Computed values

Compound & Theory & Ta-H distance (new bond in the first product) [Å] & Ta-H Mayer bond order (new bond in the first product) & Hirshfeld charge on the Ta in the first product [e] & Si-Br distance (new bond in the second product) [Å] & Si-Br Mayer bond order (new bond in the second product) & Hirshfeld charge on the Si in the second product [e] \\
\hline
the gas-phase ligand exchange TaH2Br3 + SiH4 → TaH3Br2 + SiH3Br & ωB97X-D3(BJ) & 1.74 & 0.97 & 0.46 & 2.21 & 1.13 & 0.31 \\